## Si(111), with one H on each top Si atom, etch step (*Si)SiH2(OH) → *Si(OH) + SiH2(g) (SiH2 leaving), 1.15 nm² cell
r2SCAN+rVV10 results
remark: this method missed its lab check on barriers; a structure isn't fully relaxed; the products lie above the transition state; the saddle covers only part of the step
highest overall barrier between any state and a later state, with the desorption step counted: 3.08 eV

## diffusion of subsurface B toward the Mo(110) surface, 1.8 B/nm², most stable site at 2.15–4.3 Å depth → most stable site at depth ≤ 2.15 Å
rev-vdW-DF2 results
remark: not checked against measurements
ZPE-uncorrected overall barrier: 0.92 eV
zero-point vibrational energy (ZPVE) correction to the barrier height: -0.07 eV
pre-exponential factor at 300 °C: 1.7e+13 s⁻¹